Simulation summary

reaction Si2H6* → 2 SiH3* on Si-terminated tetragonal MoSi2(112) precovered with 3.6 (Cp) per nm², simulation cell of 1.65 nm² in the surface plane by rev-vdW-DF2 (remark: this method missed its lab check on clean surfaces' barriers; the barrier may be too high, as the path starts above the reactants' lowest state; the layer rearranges into a higher form than its reference, and a lower one may exist; the search may have missed a lower arrangement of the layer) -> activation barrier from the adsorbed reactant 1.61 eV, energy of the transition state relative to the gas-phase reactant 1.29 eV
reaction Ti(CH3CH(CH3)O)* → Ti* + CH3CH(CH3)O* on Si/Ti-terminated C54-TiSi2(131) (axes a < b < c) by optB88-vdW//rev-vdW-DF2 (remark: the same calculation in rev-vdW-DF2 missed its lab check) -> activation barrier from the adsorbed reactant 0.67 eV
reaction Ru(acac)2(CO)2* → Ru(CH3C(O)CHC(CH2)O)(acac)(CO)2* + H* on Al/Ru-terminated RuAl(110), acac: acetylacetonate by rev-vdW-DF2 (remark: this method missed its lab check) -> activation barrier from the adsorbed reactant 0.06 eV, energy of the transition state relative to the gas-phase reactant -3.04 eV
bond scission in Mo(C6H6)2* to give Mo(C6H6)* and C6H6* on Mo(110) with a pre-existing CO adlayer of density 9.1 nm⁻², simulation cell of 1.75 nm² in the surface plane by r2SCAN+rVV10//rev-vdW-DF2 (remark: the same calculation in rev-vdW-DF2 missed its lab check on clean surfaces' barriers; the program warned about an electronic state; the barrier may be too high, as the path starts above the reactants' lowest state; the path may rise further; only an estimate, as no saddle converged) -> activation barrier from the adsorbed reactant 0.93 eV
the reaction HCO* → CH* + O* on Al-terminated Ni2Al3(10-11) by r2SCAN+rVV10//rev-vdW-DF2 (remark: the same calculation in rev-vdW-DF2 missed its lab check) -> activation barrier from the adsorbed reactant 0.76 eV
reaction Hf(NH2)Cp2* → Hf(NH2)(Cp)* + (Cp)* on Hf/N-terminated HfN(100) by rev-vdW-DF2 (remark: this method missed its lab check) -> activation barrier from the adsorbed reactant 0.07 eV
the reaction Si2Cl6* → SiCl2SiCl3* + Cl* on Si-terminated IrSi(011) (axes b < a < c) precovered with 7.6 Si per nm², 1.57 nm² cell by optB88-vdW//rev-vdW-DF2 (remark: the same calculation in rev-vdW-DF2 missed its lab check on clean surfaces' barriers) -> activation barrier from the adsorbed reactant 0.22 eV, energy of the transition state relative to the gas-phase reactant -0.50 eV
W(CH3)6* → W(CH2)(CH3)5* + H* over Si-terminated tetragonal WSi2(112) in the presence of 3.2 N(CH3)2 per nm², simulation cell of 1.24 nm² in the surface plane by optB88-vdW//rev-vdW-DF2 (remark: the same calculation in rev-vdW-DF2 missed its lab check on clean surfaces' barriers) -> activation barrier from the adsorbed reactant 1.36 eV, energy of the transition state relative to the gas-phase reactant 0.54 eV
surface reaction SiCl4* → SiCl3* + Cl* on CoSi (100), Co/Si-terminated, carrying 1.9 Cp per nm² beforehand, simulation cell of 1.56 nm² in the surface plane by optB88-vdW//rev-vdW-DF2 (remark: the same calculation in rev-vdW-DF2 missed its lab check on clean surfaces' barriers; DFT didn't follow the whole path) -> activation barrier from the adsorbed reactant 0.40 eV
HCHO* → CH2* + O* on Rh(111) already carrying 3.0 × 10¹⁴ CH2CHCH2/cm², simulation cell of 1.01 nm² in the surface plane by optB88-vdW//rev-vdW-DF2 (remark: the same calculation in rev-vdW-DF2 missed its lab check on clean surfaces' barriers) -> activation barrier from the adsorbed reactant 1.09 eV, reverse activation barrier from the separately adsorbed products 1.18 eV, energy of the transition state less that on the clean surface, both relative to the gas 0.02 eV
H-transfer step from adsorbed CHCF to the Ir(100) surface, CHCF* → CCF* + H* by optB88-vdW//rev-vdW-DF2 (remark: the same calculation in rev-vdW-DF2 missed its lab check) -> activation barrier from the adsorbed reactant 1.21 eV, energy of the transition state relative to the gas-phase reactant -3.09 eV
reaction Al(CH3)3* → Al(CH3)2* + CH3* on Ru(0001) precovered with 2.5 acac per nm², 1.59 nm² cell, acac: acetylacetonate by rev-vdW-DF2 (remark: this method missed its lab check on clean surfaces' barriers; an adsorbed state may be short-lived; the barrier may be too low, as DFT didn't follow the whole path; the saddle is mainly another motion than the bond's breaking) -> activation barrier from the adsorbed reactant 0.31 eV